Computed values

| compound | symmetry | case | theory | remark | result |
|---|---|---|---|---|---|
| Zn2Cd3SSe4 | Imm2 | -0.75% biaxial strain in the (001) plane | hybrid DFT (HSE06) | - | distance from Zn to its farthest first-shell neighbor 2.498 Å; strain perpendicular to the (001) plane 0.966 % |
| Gd3RbNa2S6 | C2/m, no. 12 | - | hybrid DFT (HSE06) | - | theoretical bandgap energy 3.19 eV |
| AuCuGa2Te3Se | Cm | - | DFT (PBEsol) | - | volume 26.7 Å³/atom |
| CsAuZrF6 | C2, no. 5 | - | DFT (PBEsol) | - | formation enthalpy -2.73 eV/atom |
| TaNb2S2Se4 | P3m1, no. 156 | - | rVV10 | - | bulk modulus K 44 GPa |
| Hg2Ag3 | C2/m, no. 12 | - | rVV10 | doubtful: it includes the strain energy of another functional's geometry | formation enthalpy 0.09 eV/atom |
| CaSnAs2 | I-42d, no. 122 | - | r²SCAN+D3(BJ)-ATM | - | hole effective mass (harmonic mean over directions) 0.346 m_0 |
| In2SnI4 | C2/m, no. 12 | - | hybrid DFT (HSE06) | - | theoretical bandgap energy 2.13 eV |
| YCuGa5 | P4/mmm, no. 123 | - | hybrid DFT (HSE06) | - | formation enthalpy -0.35 eV/atom |
| CsBiS2 | R3m, no. 160 | - | mTASK | - | hole effective mass (harmonic mean over directions) 1.641 m_0 |
| Ag5Al | P4/mmm | +1.5% uniaxial strain along [100] | EAM (force field) | - | volume 17.0 Å³/atom |
| rhombohedral BiFeO3 | - | -1% uniaxial strain along [0001] | DFT (PBEsol) | - | theoretical bandgap energy 0.81 eV |
| ordered Sc3Si0.5Ge0.5C | Fm-3m, no. 225 | - | SevenNet-0 (machine-learned potential) | - | Voigt–Reuss–Hill shear modulus 35.31 GPa; polycrystalline Young's modulus (Hill) 94.71 GPa; highest Γ-point phonon frequency of the simulation cell 569.3 cm⁻¹; E_mix (ref. Sc3SiC and Sc3GeC, both Pm-3m) -3.613 meV atom⁻¹; Poisson's ratio νH in the Hill approximation 0.341; longitudinal wave speed cL in a polycrystal 6.191 km s⁻¹ |
| BaScCu2Ge2 | P-3m1, no. 164 | - | hybrid DFT (HSE06) | - | theoretical bandgap energy 0.00 eV |
| Sr2AgGa | Amm2, no. 38 | - | hybrid DFT (HSE06) | - | mean density of states in a window of roughly ±0.2 eV centred on EF 0.693 states/eV per atom; Fermi velocity averaged over the Fermi surface 4.719 10⁵ m/s |
| ScZrZnCd | I4/mmm, no. 139 | on the lattice of YZrZnCd | DFT (PBEsol) | - | mean density of states in a window of roughly ±0.2 eV centred on EF 1.111 states/eV per atom |